First-principles data

cubic Y₂O₃, chlorine-on-oxygen substitution (Cl_O), charge -1, spin 1, about C1 symmetry, nucleus: Y with 6 O at 2.23 to 2.36 Å, 5.45 Å from the atom with the most spin | r2SCAN on HSE06 geometries (remark: hardly checked against measurements for such a metal; the orbital term is left out, and may be large; the isotropic part lacks core polarization) | ⁸⁹Y isotropic hyperfine coupling constant -8.12 MHz | axial component b of the ⁸⁹Y hyperfine tensor (where A∥ = a + 2b) -1.40 MHz